Relaxed structures from a DFT study of AlH3(N(CH3)3) adsorbed on Ir(111) precovered with 2.5 Me-amd per nm²

They can include metastable forms and reference structures, such as a clean host or a free molecule. Learned potentials proposed many of the starting structures, and made any amorphous part.

A slab (AlC19H48Ir150N9), relaxed in rev-vdW-DF2 with the first 100 atoms held:
227
Lattice="13.643 0 0 -6.8215 11.8152 0 0 0 35" pbc="T T F"
Ir 1.364 0.788 6
Ir 4.093 0.788 6
Ir 6.821 0.788 6
Ir 9.55 0.788 6
Ir 12.279 0.788 6
Ir 0 3.151 6
Ir 2.729 3.151 6
Ir 5.457 3.151 6
Ir 8.186 3.151 6
Ir 10.914 3.151 6
Ir -1.364 5.514 6
Ir 1.364 5.514 6
Ir 4.093 5.514 6
Ir 6.822 5.514 6
Ir 9.55 5.514 6
Ir -2.729 7.877 6
Ir 0 7.877 6
Ir 2.729 7.877 6
Ir 5.457 7.877 6
Ir 8.186 7.877 6
Ir -4.093 10.24 6
Ir -1.364 10.24 6
Ir 1.364 10.24 6
Ir 4.093 10.24 6
Ir 6.822 10.24 6
Ir 0 0 8.228
Ir 2.729 0 8.228
Ir 5.457 0 8.228
Ir 8.186 0 8.228
Ir 10.914 0 8.228
Ir -1.364 2.363 8.228
Ir 1.364 2.363 8.228
Ir 4.093 2.363 8.228
Ir 6.822 2.363 8.228
Ir 9.55 2.363 8.228
Ir -2.729 4.726 8.228
Ir 0 4.726 8.228
Ir 2.729 4.726 8.228
Ir 5.457 4.726 8.228
Ir 8.186 4.726 8.228
Ir -4.093 7.089 8.228
Ir -1.364 7.089 8.228
Ir 1.364 7.089 8.228
Ir 4.093 7.089 8.228
Ir 6.821 7.089 8.228
Ir -5.457 9.452 8.228
Ir -2.729 9.452 8.228
Ir 0 9.452 8.228
Ir 2.729 9.452 8.228
Ir 5.457 9.452 8.228
Ir 0 1.575 10.456
Ir 2.729 1.575 10.456
Ir 5.457 1.575 10.456
Ir 8.186 1.575 10.456
Ir 10.914 1.575 10.456
Ir -1.364 3.938 10.456
Ir 1.364 3.938 10.456
Ir 4.093 3.938 10.456
Ir 6.822 3.938 10.456
Ir 9.55 3.938 10.456
Ir -2.729 6.301 10.456
Ir 0 6.301 10.456
Ir 2.729 6.301 10.456
Ir 5.457 6.301 10.456
Ir 8.186 6.301 10.456
Ir -4.093 8.665 10.456
Ir -1.364 8.665 10.456
Ir 1.364 8.665 10.456
Ir 4.093 8.665 10.456
Ir 6.821 8.665 10.456
Ir -5.457 11.027 10.456
Ir -2.729 11.027 10.456
Ir 0 11.027 10.456
Ir 2.729 11.027 10.456
Ir 5.457 11.027 10.456
Ir 1.364 0.788 12.684
Ir 4.093 0.788 12.684
Ir 6.821 0.788 12.684
Ir 9.55 0.788 12.684
Ir 12.279 0.788 12.684
Ir 0 3.151 12.684
Ir 2.729 3.151 12.684
Ir 5.457 3.151 12.684
Ir 8.186 3.151 12.684
Ir 10.914 3.151 12.684
Ir -1.364 5.514 12.684
Ir 1.364 5.514 12.684
Ir 4.093 5.514 12.684
Ir 6.822 5.514 12.684
Ir 9.55 5.514 12.684
Ir -2.729 7.877 12.684
Ir 0 7.877 12.684
Ir 2.729 7.877 12.684
Ir 5.457 7.877 12.684
Ir 8.186 7.877 12.684
Ir -4.093 10.24 12.684
Ir -1.364 10.24 12.684
Ir 1.364 10.24 12.684
Ir 4.093 10.24 12.684
Ir 6.822 10.24 12.684
Ir 5.455 0.016 14.909
Ir 8.188 0.001 14.884
Ir 10.916 0 14.882
Ir -1.364 2.362 14.881
Ir 1.367 2.36 14.885
Ir 4.093 2.358 14.911
Ir 6.808 2.353 14.916
Ir 9.549 2.388 14.92
Ir 2.74 4.715 14.92
Ir 5.445 4.714 14.913
Ir 8.184 4.729 14.911
Ir 10.898 4.721 14.917
Ir 0.003 4.75 14.917
Ir -1.351 7.082 14.916
Ir 1.362 7.086 14.908
Ir 4.092 7.089 14.88
Ir 6.841 7.078 14.914
Ir 9.533 7.098 14.949
Ir -5.453 9.447 14.925
Ir -2.74 9.44 14.909
Ir 0.018 9.443 14.91
Ir 2.716 9.439 14.919
Ir 5.46 9.451 14.886
Ir -6.807 11.802 14.918
Ir -4.106 11.802 14.912
Ir 6.82 3.93 17.045
Ir 2.759 6.298 17.05
Ir -0.011 1.591 17.065
Ir 2.691 1.567 17.061
Ir 8.196 1.56 17.068
Ir 10.926 1.557 17.066
Ir -1.352 3.915 17.06
Ir 1.353 3.917 17.07
Ir -2.709 6.305 17.051
Ir 5.435 6.313 17.059
Ir -1.367 8.694 17.051
Ir 4.108 8.658 17.074
Ir 6.77 8.66 17.062
Ir -2.703 11.047 17.052
Ir 0.012 11.032 17.057
Ir 2.74 11.048 17.066
Ir 5.434 11.019 17.069
Ir 5.467 1.58 17.201
Ir 4.092 3.934 17.197
Ir 9.557 3.939 17.194
Ir -0.003 6.305 17.196
Ir 8.179 6.291 17.194
Ir -4.072 8.694 17.192
Ir 1.36 8.666 17.2
Ir -5.457 11.022 17.196
N 9.415 4.094 19.25
N 8.096 6.028 19.237
N 0.083 6.473 19.249
N -4.004 8.932 19.241
N 5.335 1.724 19.252
N 4.16 3.75 19.251
N 1.314 8.466 19.251
N -5.338 10.853 19.252
H -1.425 5.042 19.44
H -3.066 7.077 19.449
H 6.746 0.201 19.464
H -0.081 0.399 19.493
H 10.937 2.686 19.508
H 3.473 5.71 19.475
H 7.195 7.902 19.471
H 2.062 10.408 19.457
C 4.628 2.668 19.884
C 8.6 4.958 19.866
C 0.792 7.412 19.889
C -4.539 9.981 19.877
C 5.93 0.652 20.047
C 10.052 3.05 20.05
C 3.464 4.764 20.038
C -0.606 5.458 20.045
C 7.251 6.942 20.004
C -3.143 8.028 19.999
C 2.004 9.481 20.047
C 0.797 0.05 20.053
H 6.215 6.56 20.088
H -2.115 8.432 20.097
H 1.441 0.933 20.234
H 9.382 2.181 20.193
H 2.404 4.488 20.197
H 0.062 4.615 20.306
H 3.043 9.18 20.277
H -1.622 11.661 20.26
H 6.355 1.027 20.994
H 10.382 3.43 21.032
H 3.95 4.942 21.012
H -1.042 5.881 20.966
H 7.657 7.13 21.013
H -3.552 7.81 21.001
H 1.467 9.704 20.984
H -6.375 11.456 21.015
C 8.196 4.698 21.303
C -4.198 10.206 21.337
C 4.31 2.483 21.355
C 1.035 7.266 21.377
H 8.268 3.631 21.54
H 7.157 5.01 21.464
H -3.163 9.901 21.537
H 4.29 1.419 21.613
H 3.324 2.903 21.591
H 2.029 7.645 21.642
H -4.292 11.266 21.596
H 0.983 6.216 21.683
H 5.052 2.977 22.006
H 8.825 5.249 22.022
H 0.295 7.827 21.972
H -4.85 9.633 22.017
H -2.686 11.206 23.878
H 2.056 0.589 23.972
H 5.089 0.894 24.125
H 2.94 2.141 24.184
C 4.575 0.058 24.63
C 2.484 1.282 24.708
H -4.73 9.949 25.227
H -1.525 11.307 25.232
H 1.684 1.637 25.37
N 3.501 0.568 25.514
H 4.564 2.347 26.029
C 4.078 1.488 26.523
Al -4.208 10.789 26.5
H 4.817 0.943 27.124
H 3.277 1.847 27.181
H -2.926 10.208 27.279
H -5.313 11.572 27.365
